First-principles data

Crystal	Symmetry	System	Functional	Result
Sc8BiSbTe6	Fmm2, #42	-	HISS	electronic density of states near the Fermi level (within about 0.4 eV) 0.395 states/eV per atom
RaZnPF	P4/nmm, #129	(101)-oriented surface, film thickness 7.6 Å	GGA-PBEsol	calculated band gap E_g 1.13 eV